[r2SCAN+rVV10] C16H14N2O in P21/m: hole eff. mass (b direction) = 1.3 m_0
[DFT-r2SCAN] YbPdPb in P-62m: ε_2^inter(0.5 eV) = 72, ε_2^inter(0.75 eV) = 38, ε_2^inter(1 eV) = 22, ε_2^inter(1.25 eV) = 28, ε_2^inter(1.5 eV) = 26, ε_2^inter(2 eV) = 21
[DFT-r2SCAN] CaH4P2O8 in P-1: modulus of elasticity in shear = 28.9 GPa, E = 72.7 GPa, Poisson ratio = 0.26, density ρ = 2.59 g/cm^3, hydrostatic bulk modulus = 45.6 GPa, universal anisotropic index = 1.1; vs observed: density 2.58 g/cm³ (triclinic)
[DFT-r2SCAN] Ni2PdNpO8 in Cmmm, 237Np Mössbauer resonance: Np isomer shift relative to NpAl2 = -62 mm/s
[r2SCAN+rVV10 shifted to the HSE06 gap] RbNaHfS3 in C2/c: direct absorption edge (α = 1 μm⁻¹) = 3.25 eV, computed absorption onset energy minus bandgap = 0.14 eV, direct absorption edge (α = 10 μm⁻¹) = 3.56 eV, direct absorption coefficient at 589 nm = 0.00 per μm, ideal solar cell efficiency for a 0.5 μm thick absorber with direct absorption only = 2.4 %
[DFT-r2SCAN] CaSn in I4/mmm: first-neighbor distance r(Sn–Sn) = 3.10 Å, NN Ca–Sn separation = 3.37 Å
[DFT-r2SCAN] Fe6Zn2Ga in C2/m: volume per atom = 12.4 Å³/atom
[DFT-r2SCAN] Sr3Mg3Sn8 in Immm: Drude plasma frequency = 4.34 eV, RMS Fermi velocity = 7.50 ×10⁵ m/s, electrical resistivity times electron MFP = 20.6 ×10⁻¹⁶ Ω m², minimum plasma frequency = 3.48 eV, largest principal plasma frequency = 4.96 eV, resistivity–mean free path product along the best axis = 17.2 ×10⁻¹⁶ Ω m²
[DFT-r2SCAN] HfZr3Ge2 in Fmm2: C11 = 246 GPa, C12 = 75.2 GPa, C13 = 73.5 GPa, C22 = 232 GPa, C23 = 78.0 GPa, C33 = 243 GPa
[DFT-r2SCAN] Ca6Ge2ON in Fm-3m (remark: metallic, and in good metals electrons carry most of the heat): bulk/shear modulus ratio = 1.43, compressional wave velocity = 6.12 km s⁻¹, transverse speed of sound = 3.68 km s⁻¹, Debye velocity = 4.07 km s⁻¹, Debye temperature = 437 K, minimum lattice thermal conductivity = 0.97 W m⁻¹ K⁻¹
[DFT-r2SCAN] Sr2YPtO6 in P21/c: saturation magnetisation μ_0M_s = 0.085 T, electron spin polarisation at ε_F = -98 %
[r2SCAN+rVV10] Fr2Ni3S4 in Fmmm: energy offset between the first and second valence bands = 0.02 eV
[r2SCAN+rVV10] Cs4LaCe3Se8 in R-3m: volume per atom = 35.1 Å³/atom
[DFT-r2SCAN] YZnGa2 in Cmcm: unscreened free-carrier plasma energy ħω_p = 4.49 eV, smallest principal Drude plasma energy ħω_p = 4.20 eV, energy of the lowest-lying plasmon = 14.06 eV, solar absorptivity of the opaque material = 40 %, visible light transmission (VLT) through a 10 nm film = 16 %, hyperbolic spectral bandwidth Δ(ħω) = 0.00 eV
[DFT-r2SCAN] TaRh2 in Pnma (remark: metallic, and in good metals electrons carry most of the heat): bulk/shear modulus ratio = 3.68, compressional wave velocity = 4.95 km s⁻¹, transverse speed of sound = 2.21 km s⁻¹, Debye velocity = 2.50 km s⁻¹, Debye temperature = 301 K, minimum lattice thermal conductivity = 0.85 W m⁻¹ K⁻¹
[r2SCAN+U] Bi2MnSnO6 in R3: NN Sn–O separation = 2.04 Å, NN Mn–O separation = 2.11 Å, NN Bi–O separation = 2.26 Å
[DFT-r2SCAN] Cs2LiIr(CN)6 in Fm-3m: NN C–N separation = 1.16 Å, NN Ir–C separation = 2.01 Å, NN Li–N separation = 2.19 Å, NN Cs–N separation = 3.82 Å
[DFT-r2SCAN] NiRu3P8 in P2/m: spectral reflectance R(λ) at 450 nm = 46 %, spectral reflectance R(λ) at 550 nm = 44 %, spectral reflectance R(λ) at 633 nm = 42 %, spectral reflectance R(λ) at 650 nm = 42 %
[r2SCAN+U] barite-type EuSO4: average spin moment m_s per Eu site including the moments it induces = 6.99 Bohr magnetons
[r2SCAN+rVV10] BaZrSb2 in R-3m: average Ba Bader charge = 1.23 e, average Zr Bader charge = 1.60 e, average Sb Bader charge = -1.42 e
[DFT-r2SCAN] CaY2CSb in P4/mmm: ε_2^inter(0.5 eV) = 20, ε_2^inter(0.75 eV) = 10, ε_2^inter(1 eV) = 10, ε_2^inter(1.25 eV) = 11, ε_2^inter(1.5 eV) = 8.5, ε_2^inter(2 eV) = 7.3
[r2SCAN+rVV10] CaRe3(OH)3S4·3H2O in P-3: Re quadrupolar coupling constant C_Q (absolute value) = 541 MHz, highest pure quadrupole resonance frequency of rhenium = 161 MHz
[DFT-r2SCAN] Hf5Ni2Ir in I4/mcm: spectral reflectance R(λ) at 450 nm = 49 %, spectral reflectance R(λ) at 550 nm = 53 %, spectral reflectance R(λ) at 633 nm = 55 %, spectral reflectance R(λ) at 650 nm = 55 %
[DFT-r2SCAN] BaAu2Ga6 in P4/mmm: volume per atom = 20.8 Å³/atom
[r2SCAN+rVV10] CuSeO3 in P21/m: in-plane electron mass = 2.3 m_0, electron density-of-states effective mass = 4.0 m_0, conduction band effective density of states N_c at 300 K = 2e+20 per cm³, energy separation to the next conduction band of the same spin = 0.15 eV, hole effective mass m_p* = 6.1 m_0, in-plane hole effective mass = 4.1 m_0
[r2SCAN+rVV10] RbBCl3 in Pnnm: E_hull = 16 meV atom⁻¹, cohesion energy = 3.82 eV atom⁻¹, density ρ = 2.78 g/cm^3
[DFT-r2SCAN] Zr5TaRu6 in Immm: ΔH_f = -0.66 eV atom⁻¹
[DFT-r2SCAN] SnGeP2 in Ima2: unscreened free-carrier plasma energy ħω_p = 7.05 eV, smallest principal Drude plasma energy ħω_p = 2.59 eV, energy of the lowest-lying plasmon = 17.29 eV, solar absorptivity of the opaque material = 39 %, visible light transmission (VLT) through a 10 nm film = 22 %, hyperbolic spectral bandwidth Δ(ħω) = 0.79 eV
[DFT-r2SCAN] TaAlSi in Fdd2: PDOS(E_F) of tantalum 5d orbitals per eV per atom of Ta = 0.59, PDOS(E_F) of aluminum 3p orbitals per eV per atom of Al = 0.090, PDOS(E_F) of silicon 3p orbitals per eV per atom of Si = 0.11
[DFT-r2SCAN] Ca2Au4InGa3 in P-4m2: Au 5d electron count per atom (filled states) = 9.6, band center ε_5d − E_F of occupied Au states = -5.13 eV, In 5s electron count per atom (filled states) = 1.3, band center ε_5s − E_F of occupied In states = -5.83 eV, In 5p electron count per atom (filled states) = 2.4, band center ε_5p − E_F of occupied In states = -3.35 eV
[DFT-r2SCAN] Sc4PtAu3 in Pmmm: spectral reflectance R(λ) at 450 nm = 23 %, spectral reflectance R(λ) at 550 nm = 34 %, spectral reflectance R(λ) at 633 nm = 54 %, spectral reflectance R(λ) at 650 nm = 57 %
[DFT-r2SCAN] Li2In2GeS6 in Cc: bulk/shear modulus ratio = 1.61, compressional wave velocity = 4.01 km s⁻¹, transverse speed of sound = 2.34 km s⁻¹, Debye velocity = 2.59 km s⁻¹, Debye temperature = 271 K, minimum lattice thermal conductivity = 0.60 W m⁻¹ K⁻¹